Simulation summary

crystal  symmetry  theory  result
trigonal Ti8Al2C3N3  P-3m1, no. 164  MACE-MPA-0 (machine-learned potential)  elastic stiffness c44 132.6 GPa
tetragonal SrGaSO2  P4/mmm, no. 123  PET-OMat-S (machine-learned potential)  elastic stiffness c44 5.92 GPa; Poisson's ratio νH in the Hill approximation 0.381
tetragonal Ga3SbAs2  I-4m2, no. 119  LDA  elastic stiffness c44 49.98 GPa; Poisson's ratio νH in the Hill approximation 0.244; Vickers hardness (empirical model) 6.058 GPa; longitudinal sound speed in the polycrystalline material 4.625 km s⁻¹; transverse wave speed cT in a polycrystalline solid 2.691 km s⁻¹; Debye temperature (elastic) 308.1 K
tetragonal ordered In0.125Sc0.625Al0.25N  I-4m2, no. 119  PET-OMat-S (machine-learned potential)  elastic stiffness c44 70.25 GPa; Poisson's ratio νH in the Hill approximation 0.334; longitudinal sound speed in the polycrystalline material 7.534 km s⁻¹; transverse wave speed cT in a polycrystalline solid 3.763 km s⁻¹; Debye temperature (elastic) 524.7 K